DFT results

## α-cristobalite SiO2(101) with 4.9 F per nm², etch step (*O)2SiF2 + CF3(g) → (*O)SiF2• + *OCF3 (CF3• breaking the Si-O back bond, from the O side; once the site has reacted with 1 HF), 1.63 nm² cell
HSE06-D3(BJ)//r²SCAN+rVV10 results
remark: not checked against measurements; other bonds change too
reaction energy (from the separated reactants to the product): 0.07 eV